According to HSE06 hybrid DFT, C replacing O, with added H, close to the interface of the a-SiO2/a-InGaZnO4 heterostructure, model no. 2 (1.9 Å into the a-InGaZnO4 from interface 1) (remark: one site in one model; one charge is only metastable; the glass itself may hold the carrier; includes a wider rearrangement of the stack; its depth differs with its charge; this method missed its lab check) has a (+3/+2) charge transition level above the VBM of amorphous InGaZnO4 of 3.08 eV.
According to HISS, N on O's site near the interface of amorphous Al2O3 on amorphous InGaZnO4 (2.6 Å into the amorphous Al2O3 from interface 2, at a site bonded to 2 Al) (remark: one site in one model; includes a wider rearrangement of the stack; not converged with the cell's size; an unsure charge correction; its depth differs with its charge; the same calculation in HSE06 missed its lab check) has a (+5/+4) charge transition level above the VBM of amorphous InGaZnO4 of 1.43 eV and a (+4/+1) charge transition level above the VBM of amorphous InGaZnO4 of 2.10 eV.
According to HSE06 hybrid DFT, aluminum substituting for gallium near the interface of amorphous HfO2 on amorphous InGaZnO4 (2.9 Å into the a-InGaZnO4 from interface 1) (remark: one site in one model; a metastable level; involves a charge at which the stack's own anions bond to each other; this method missed its lab check) has a (+2/+1) charge transition level above the VBM of amorphous InGaZnO4 of 1.17 eV.